Computed values

cerium scandium silicide (CeScSi) [I4/mmm]; TM; magnetic moment 0.44 μB per atom
Bi3S3O2 [I4/mmm], +0.8% biaxial strain in the (001) plane; PET-OMat-S+D3(BJ) (machine-learned potential); softest optical mode frequency at q = 0 (negative if unstable) 12.06 1/cm
Cu2Al3 intermetallic [P-3m1], +2% uniaxial strain along [11-20]; vdW-DF-cx (remark: without LO-TO splitting); highest-frequency Γ mode without LO–TO splitting 360 1/cm
MgSr2Zn intermetallic [Fm-3m]; MACE-MPA-0 (machine-learned potential); B0 21 GPa